Calculated properties

[HISS] Si dangling bond (backed by two N and one O) with Sb in place of the Si near the interface of Si4O5N2 on Si(001), 1.9 Å into the a-Si4O5N2 from interface 1 (remark: one site in one model; shallow levels aren't counted): stable defect charge state q from VBM to CBM of Si = 0.00 e
[HISS] SiO2 on Si(001), Si dangling bond (backed by three Si, a model of the Pb1 centre) with added SH near the interface, 0.7 Å into the Si from interface 2 (remark: one site in one model; shallow levels aren't counted; a lower structure may be missing): stable defect charge state q from VBM to CBM of Si = 0.00 e